glassy Ge$_{0.25}$As$_{0.1}$Se$_{0.65}$ was studied in r²SCAN+rVV10 (remark: a learned potential made the glass), where its harmonic vibrational heat capacity per unit mass at 100 K equals 0.217 kJ/(kg K), its harmonic vibrational heat capacity per unit mass at 150 K equals 0.262 kJ/(kg K), its harmonic vibrational heat capacity per unit mass at 200 K equals 0.285 kJ/(kg K), its harmonic vibrational heat capacity per unit mass at 250 K equals 0.298 kJ/(kg K), its harmonic vibrational heat capacity per unit mass at 300 K equals 0.305 kJ/(kg K) and its harmonic vibrational heat capacity per unit mass at 400 K equals 0.313 kJ/(kg K).
Within r²SCAN+rVV10, glassy Si$_{0.63}$Sr$_{0.21}$K$_{0.16}$O$_{1.55}$ (remark: a learned potential made the glass) is found to have a harmonic vibrational heat capacity per unit mass at 100 K of 0.284 kJ/(kg K), a harmonic vibrational heat capacity per unit mass at 150 K of 0.402 kJ/(kg K), a harmonic vibrational heat capacity per unit mass at 200 K of 0.495 kJ/(kg K), a harmonic vibrational heat capacity per unit mass at 250 K of 0.569 kJ/(kg K), a harmonic vibrational heat capacity per unit mass at 300 K of 0.630 kJ/(kg K) and a harmonic vibrational heat capacity per unit mass at 400 K of 0.721 kJ/(kg K).
glassy silicon aluminum oxynitride (Al/(Si+Al) = 0.34, N/(N+O) = 0.35) was studied in r²SCAN+rVV10 (remark: a learned potential made the glass), where its harmonic vibrational heat capacity per unit mass at 100 K equals 0.214 kJ/(kg K), its harmonic vibrational heat capacity per unit mass at 150 K equals 0.373 kJ/(kg K), its harmonic vibrational heat capacity per unit mass at 200 K equals 0.514 kJ/(kg K), its harmonic vibrational heat capacity per unit mass at 250 K equals 0.634 kJ/(kg K), its harmonic vibrational heat capacity per unit mass at 300 K equals 0.734 kJ/(kg K) and its harmonic vibrational heat capacity per unit mass at 400 K equals 0.882 kJ/(kg K).
Within r²SCAN+rVV10, glassy Zr$_{0.5}$Ti$_{0.36}$Bi$_{0.14}$O$_{1.93}$ (remark: a learned potential made the glass) is found to have a harmonic vibrational heat capacity per unit mass at 100 K of 0.177 kJ/(kg K), a harmonic vibrational heat capacity per unit mass at 150 K of 0.276 kJ/(kg K), a harmonic vibrational heat capacity per unit mass at 200 K of 0.354 kJ/(kg K), a harmonic vibrational heat capacity per unit mass at 250 K of 0.410 kJ/(kg K), a harmonic vibrational heat capacity per unit mass at 300 K of 0.451 kJ/(kg K) and a harmonic vibrational heat capacity per unit mass at 400 K of 0.503 kJ/(kg K).
glassy As$_{0.29}$Sb$_{0.22}$Te$_{0.19}$Se$_{0.3}$ was studied in r²SCAN+rVV10 (remark: a learned potential made the glass), where its harmonic vibrational heat capacity per unit mass at 100 K equals 0.196 kJ/(kg K), its harmonic vibrational heat capacity per unit mass at 150 K equals 0.226 kJ/(kg K), its harmonic vibrational heat capacity per unit mass at 200 K equals 0.239 kJ/(kg K), its harmonic vibrational heat capacity per unit mass at 250 K equals 0.245 kJ/(kg K), its harmonic vibrational heat capacity per unit mass at 300 K equals 0.249 kJ/(kg K) and its harmonic vibrational heat capacity per unit mass at 400 K equals 0.253 kJ/(kg K).
Within r²SCAN+rVV10, glassy Ti$_{0.69}$Nb$_{0.19}$Bi$_{0.12}$O$_{2.03}$ (remark: a learned potential made the glass) is found to have a harmonic vibrational heat capacity per unit mass at 100 K of 0.201 kJ/(kg K), a harmonic vibrational heat capacity per unit mass at 150 K of 0.314 kJ/(kg K), a harmonic vibrational heat capacity per unit mass at 200 K of 0.403 kJ/(kg K), a harmonic vibrational heat capacity per unit mass at 250 K of 0.470 kJ/(kg K), a harmonic vibrational heat capacity per unit mass at 300 K of 0.519 kJ/(kg K) and a harmonic vibrational heat capacity per unit mass at 400 K of 0.583 kJ/(kg K).
Within r²SCAN+rVV10, glassy silicon-nitrogen-hydrogen (46 at.% Si, 46 at.% N and 8 at.% H, 2.984 g/cm3) (remark: a learned potential made the glass) is found to have a harmonic vibrational heat capacity per unit mass at 500 K of 0.978 kJ/(kg K) and a harmonic vibrational heat capacity per unit mass at 600 K of 1.05 kJ/(kg K).
glassy Al$_{0.45}$Si$_{0.28}$Sr$_{0.27}$O$_{1.51}$ was studied in r²SCAN+rVV10 (remark: a learned potential made the glass), where its harmonic vibrational heat capacity per unit mass at 500 K equals 0.770 kJ/(kg K) and its harmonic vibrational heat capacity per unit mass at 600 K equals 0.809 kJ/(kg K).
Within r²SCAN+rVV10, glassy boron-nitrogen-hydrogen (38 at.% B, 38 at.% N and 24 at.% H, 3.210 g/cm3) (remark: a learned potential made the glass; the glass is under strong stress) is found to have a harmonic vibrational heat capacity per unit mass at 100 K of 0.0691 kJ/(kg K), a harmonic vibrational heat capacity per unit mass at 150 K of 0.197 kJ/(kg K), a harmonic vibrational heat capacity per unit mass at 200 K of 0.366 kJ/(kg K), a harmonic vibrational heat capacity per unit mass at 250 K of 0.555 kJ/(kg K), a harmonic vibrational heat capacity per unit mass at 300 K of 0.747 kJ/(kg K) and a harmonic vibrational heat capacity per unit mass at 400 K of 1.10 kJ/(kg K).
glassy Si$_{0.61}$Zr$_{0.39}$O$_{2}$ was studied in r²SCAN+rVV10 (remark: a learned potential made the glass), where its harmonic vibrational heat capacity per unit mass at 500 K equals 0.728 kJ/(kg K) and its harmonic vibrational heat capacity per unit mass at 600 K equals 0.767 kJ/(kg K).
Within r²SCAN+rVV10, glassy Zn$_{0.53}$Sn$_{0.3}$Si$_{0.17}$O$_{1.47}$ (remark: a learned potential made the glass) is found to have a harmonic vibrational heat capacity per unit mass at 100 K of 0.205 kJ/(kg K), a harmonic vibrational heat capacity per unit mass at 150 K of 0.297 kJ/(kg K), a harmonic vibrational heat capacity per unit mass at 200 K of 0.369 kJ/(kg K), a harmonic vibrational heat capacity per unit mass at 250 K of 0.423 kJ/(kg K), a harmonic vibrational heat capacity per unit mass at 300 K of 0.464 kJ/(kg K) and a harmonic vibrational heat capacity per unit mass at 400 K of 0.518 kJ/(kg K).
Within r²SCAN+rVV10, amorphous B48N44H8 at 2.924 g/cm³ (remark: a learned potential made the glass) is found to have a harmonic vibrational heat capacity per unit mass at 500 K of 1.37 kJ/(kg K) and a harmonic vibrational heat capacity per unit mass at 600 K of 1.54 kJ/(kg K).
Within r²SCAN+rVV10, glassy Si$_{0.8}$Na$_{0.15}$Zn$_{0.05}$O$_{1.72}$ (remark: a learned potential made the glass) is found to have a harmonic vibrational heat capacity per unit mass at 100 K of 0.292 kJ/(kg K), a harmonic vibrational heat capacity per unit mass at 150 K of 0.439 kJ/(kg K), a harmonic vibrational heat capacity per unit mass at 200 K of 0.560 kJ/(kg K), a harmonic vibrational heat capacity per unit mass at 250 K of 0.659 kJ/(kg K), a harmonic vibrational heat capacity per unit mass at 300 K of 0.743 kJ/(kg K) and a harmonic vibrational heat capacity per unit mass at 400 K of 0.869 kJ/(kg K).
Within r²SCAN+rVV10, glassy aluminum hafnium silicon oxynitride (Hf/(Al+Hf+Si) = 0.24, Si/(Al+Hf+Si) = 0.21, N/(N+O) = 0.28) (remark: a learned potential made the glass) is found to have a harmonic vibrational heat capacity per unit mass at 100 K of 0.156 kJ/(kg K), a harmonic vibrational heat capacity per unit mass at 150 K of 0.256 kJ/(kg K), a harmonic vibrational heat capacity per unit mass at 200 K of 0.343 kJ/(kg K), a harmonic vibrational heat capacity per unit mass at 250 K of 0.415 kJ/(kg K), a harmonic vibrational heat capacity per unit mass at 300 K of 0.472 kJ/(kg K) and a harmonic vibrational heat capacity per unit mass at 400 K of 0.552 kJ/(kg K).
glassy silicon magnesium yttrium aluminum oxynitride (Mg/(Si+Mg+Y+Al) = 0.17, Y/(Si+Mg+Y+Al) = 0.11, Al/(Si+Mg+Y+Al) = 0.1, N/(N+O) = 0.56) was studied in r²SCAN+rVV10 (remark: a learned potential made the glass), where its harmonic vibrational heat capacity per unit mass at 500 K equals 0.874 kJ/(kg K) and its harmonic vibrational heat capacity per unit mass at 600 K equals 0.928 kJ/(kg K).
Within r²SCAN+rVV10, glassy Bi$_{0.44}$Ge$_{0.05}$Te$_{0.51}$O$_{1.78}$ (remark: a learned potential made the glass) is found to have a harmonic vibrational heat capacity per unit mass at 100 K of 0.159 kJ/(kg K), a harmonic vibrational heat capacity per unit mass at 150 K of 0.211 kJ/(kg K), a harmonic vibrational heat capacity per unit mass at 200 K of 0.248 kJ/(kg K), a harmonic vibrational heat capacity per unit mass at 250 K of 0.276 kJ/(kg K), a harmonic vibrational heat capacity per unit mass at 300 K of 0.295 kJ/(kg K) and a harmonic vibrational heat capacity per unit mass at 400 K of 0.321 kJ/(kg K).
melt-quenched amorphous Fe$_{0.62}$Co$_{0.26}$Zr$_{0.12}$ was studied in r2SCAN (remark: a learned potential made the glass; some cells are partly ordered), where its harmonic vibrational heat capacity per unit mass at 500 K equals 0.399 kJ/(kg K) and its harmonic vibrational heat capacity per unit mass at 600 K equals 0.402 kJ/(kg K).
glassy La$_{0.81}$Si$_{0.19}$O$_{1.59}$ was studied in r²SCAN+rVV10 (remark: a learned potential made the glass), where its harmonic vibrational heat capacity per unit mass at 500 K equals 0.410 kJ/(kg K) and its harmonic vibrational heat capacity per unit mass at 600 K equals 0.421 kJ/(kg K).
Within r²SCAN+rVV10, glassy In$_{0.88}$Si$_{0.12}$O$_{1.56}$ (remark: a learned potential made the glass) is found to have a harmonic vibrational heat capacity per unit mass at 100 K of 0.172 kJ/(kg K), a harmonic vibrational heat capacity per unit mass at 150 K of 0.248 kJ/(kg K), a harmonic vibrational heat capacity per unit mass at 200 K of 0.305 kJ/(kg K), a harmonic vibrational heat capacity per unit mass at 250 K of 0.348 kJ/(kg K), a harmonic vibrational heat capacity per unit mass at 300 K of 0.379 kJ/(kg K) and a harmonic vibrational heat capacity per unit mass at 400 K of 0.419 kJ/(kg K).
Within r²SCAN+rVV10, amorphous Sn62Zn38 oxide (remark: a learned potential made the glass) is found to have a harmonic vibrational heat capacity per unit mass at 100 K of 0.177 kJ/(kg K), a harmonic vibrational heat capacity per unit mass at 150 K of 0.259 kJ/(kg K), a harmonic vibrational heat capacity per unit mass at 200 K of 0.323 kJ/(kg K), a harmonic vibrational heat capacity per unit mass at 250 K of 0.370 kJ/(kg K), a harmonic vibrational heat capacity per unit mass at 300 K of 0.404 kJ/(kg K) and a harmonic vibrational heat capacity per unit mass at 400 K of 0.448 kJ/(kg K).
Within r²SCAN+rVV10, amorphous As35Ge23In10Se32 (remark: a learned potential made the glass) is found to have a harmonic vibrational heat capacity per unit mass at 500 K of 0.307 kJ/(kg K) and a harmonic vibrational heat capacity per unit mass at 600 K of 0.309 kJ/(kg K).
Within r²SCAN+rVV10, glassy Ga$_{0.26}$Ge$_{0.2}$Se$_{0.54}$ (remark: a learned potential made the glass) is found to have a harmonic vibrational heat capacity per unit mass at 500 K of 0.325 kJ/(kg K) and a harmonic vibrational heat capacity per unit mass at 600 K of 0.327 kJ/(kg K).
Within r²SCAN+rVV10, glassy Al$_{0.34}$Ba$_{0.3}$La$_{0.28}$Si$_{0.08}$O$_{1.39}$ (remark: a learned potential made the glass) is found to have a harmonic vibrational heat capacity per unit mass at 500 K of 0.464 kJ/(kg K) and a harmonic vibrational heat capacity per unit mass at 600 K of 0.480 kJ/(kg K).
Within r²SCAN+rVV10, amorphous Zn56Si24In12Ga8 oxide (remark: a learned potential made the glass) is found to have a harmonic vibrational heat capacity per unit mass at 500 K of 0.606 kJ/(kg K) and a harmonic vibrational heat capacity per unit mass at 600 K of 0.629 kJ/(kg K).